| Crystal | Symmetry | System | Theory | Remark | Result |
|---|---|---|---|---|---|
| wurtzite zinc(II) oxide | - | Mg-vacancy pair (Mg_{Zn}–V_{Zn}), charge -1, spin 1/2, about Cs symmetry, nucleus: O with 4 Zn at 1.96 to 1.99 Å, 3.01 Å from the atom with the most spin, mean of 2 alike | r2SCAN on HSE06 geometries | in a test radical the isotropic part was over 25% off the all-electron value | isotropic ¹⁷O HFCC -4.25 MHz; anisotropic part b of the ¹⁷O hyperfine interaction (A∥ = a_iso + 2b) -6.80 MHz |
| baddeleyite (zirconium dioxide) | - | F incorporated on the O sublattice (F_{O}), charge 0, spin 1/2, on the O site with 3 Zr at a mean 2.09 Å, about C1 symmetry, nucleus: O with 4 Zr at 2.14 to 2.29 Å, 2.14 Å from the atom with the most spin | HSE06 | - | isotropic ¹⁷O HFCC 0.40 MHz; anisotropic part b of the ¹⁷O hyperfine interaction (A∥ = a_iso + 2b) -6.44 MHz; quadrupolar coupling constant χ of oxygen-17 0.39 MHz; electric field gradient asymmetry parameter 0.57; integrated spin magnetization in the atom's Voronoi volume 0.075 electrons; PAW-sphere p spin population of the atom 0.016 electrons |
| monoclinic gallium(III) oxide | - | vacancy on the Ga sublattice (V_{Ga}), charge +1, spin 1, on the Ga site with 4 O at a mean 1.84 Å, about C1 symmetry, nucleus: O with 2 Ga at 1.97 to 1.99 Å, with the most spin | DD-PBE0 on HSE06 geometries | a lower, rearranged state exists; the state is in doubt | isotropic ¹⁷O HFCC -23.7 MHz; anisotropic part b of the ¹⁷O hyperfine interaction (A∥ = a_iso + 2b) -68.2 MHz; quadrupolar coupling constant χ of oxygen-17 -14.9 MHz; integrated spin magnetization in the atom's Voronoi volume 0.944 electrons |
| hafnon (hafnium orthosilicate) | - | F incorporated on the O sublattice (F_{O}), charge 0, spin 1/2, about Cs symmetry, nucleus: O with 1 Si at 1.64 Å and 2 Hf at 2.10 to 2.29 Å, 2.85 Å from the atom with the most spin, mean of 2 alike | DD-PBE0 on HSE06 geometries | this charge is never the stable one | isotropic ¹⁷O HFCC -47.3 MHz; anisotropic part b of the ¹⁷O hyperfine interaction (A∥ = a_iso + 2b) -10.4 MHz; integrated spin magnetization in the atom's Voronoi volume 0.075 electrons |
| α-Al2O3 | R-3c | interstitial C, charge +1, spin 1/2, about C1 symmetry, nucleus: O with 1 C at 1.45 Å and 3 Al at 1.94 to 2.08 Å, 1.45 Å from the atom with the most spin | PBEsol on HSE06 geometries | this charge is never the stable one | isotropic ¹⁷O HFCC -4.08 MHz; anisotropic part b of the ¹⁷O hyperfine interaction (A∥ = a_iso + 2b) -8.80 MHz; quadrupolar coupling constant χ of oxygen-17 -6.39 MHz; integrated spin magnetization in the atom's Voronoi volume 0.050 electrons |
| alpha-quartz SiO2 | P3221 | Fe on Si's site, charge -1, spin 5/2, about C2 symmetry, nucleus: O with 1 Si at 1.58 Å and 1 Fe at 1.84 Å, 1.84 Å from the atom with the most spin, mean of 2 alike | r2SCAN on HSE06 geometries | in a test radical the isotropic part was over 25% off the all-electron value | isotropic ¹⁷O HFCC -18.2 MHz; anisotropic part b of the ¹⁷O hyperfine interaction (A∥ = a_iso + 2b) -1.99 MHz |
| rutile TiO2 | P42/mnm | Mg on Ti's site, charge -1, spin 1/2, about Cs symmetry, nucleus: O with 3 Ti at 1.93 to 1.99 Å, 2.72 Å from the atom with the most spin, mean of 2 alike | DD-PBE0 on HSE06 geometries | this charge is never the stable one | isotropic ¹⁷O HFCC -6.89 MHz; anisotropic part b of the ¹⁷O hyperfine interaction (A∥ = a_iso + 2b) -6.59 MHz; quadrupolar coupling constant χ of oxygen-17 1.60 MHz; integrated spin magnetization in the atom's Voronoi volume 0.038 electrons |
| Si2N2O | Cmc21 | P on Si's site next to interstitial H, charge -1, spin 1/2, about C1 symmetry, nucleus: O with 1 P at 1.63 Å and 1 Si at 1.64 Å, 1.63 Å from the atom with the most spin | PBEsol on HSE06 geometries | this charge is never the stable one | isotropic ¹⁷O HFCC -3.11 MHz; anisotropic part b of the ¹⁷O hyperfine interaction (A∥ = a_iso + 2b) -9.25 MHz; quadrupolar coupling constant χ of oxygen-17 -4.93 MHz; integrated spin magnetization in the atom's Voronoi volume 0.060 electrons |
| monoclinic hafnia | #14 | interstitial Mo (Mo_{i}), charge +2, spin 1, about Ci symmetry, nucleus: O with 4 Hf at 2.18 to 2.44 Å and 1 Mo at 2.37 Å, 2.37 Å from the atom with the most spin, mean of 2 alike | r2SCAN on HSE06 geometries | the ground state is unsure; in a test radical the isotropic part was over 25% off the all-electron value | isotropic ¹⁷O HFCC -0.16 MHz; anisotropic part b of the ¹⁷O hyperfine interaction (A∥ = a_iso + 2b) 0.92 MHz |
| c-indium(III) oxide | - | Ru incorporated on the In sublattice (Ru_{In}), charge +2, spin 3/2, on the In site with 6 O at a mean 2.18 Å, about S6 symmetry, nucleus: O with 4 In at 2.10 to 2.26 Å, 4.04 Å from the atom with the most spin, mean of 6 alike | r2SCAN on HSE06 geometries | in a test radical the isotropic part was over 25% off the all-electron value | isotropic ¹⁷O HFCC -2.68 MHz; anisotropic part b of the ¹⁷O hyperfine interaction (A∥ = a_iso + 2b) -0.78 MHz |
| rutile GeO2 | P42/mnm | N on O's site, charge 0, spin 1/2, about C2v symmetry, nucleus: O with 3 Ge at 1.88 to 1.92 Å, 2.69 Å from the atom with the most spin, mean of 4 alike | HSE06 | - | isotropic ¹⁷O HFCC -6.60 MHz; anisotropic part b of the ¹⁷O hyperfine interaction (A∥ = a_iso + 2b) -3.39 MHz; quadrupolar coupling constant χ of oxygen-17 7.85 MHz; electric field gradient asymmetry parameter 0.06; integrated spin magnetization in the atom's Voronoi volume 0.018 electrons; s-projected spin magnetization within the atom's PAW sphere 0.001 electrons |
| IGZO | #10 | Hg incorporated on the Ga sublattice (Hg_{Ga}), Ga and Zn ordered in rows, charge 0, spin 1/2, about Cs symmetry, nucleus: O with 1 Ga at 1.93 Å, 2 Zn at 2.07 Å and 1 Hg at 2.18 Å, with the most spin | HSE06 | - | isotropic ¹⁷O HFCC -43.3 MHz; anisotropic part b of the ¹⁷O hyperfine interaction (A∥ = a_iso + 2b) -44.2 MHz; quadrupolar coupling constant χ of oxygen-17 -4.37 MHz; electric field gradient asymmetry parameter 0.61; integrated spin magnetization in the atom's Voronoi volume 0.263 electrons; s-projected spin magnetization within the atom's PAW sphere 0.007 electrons |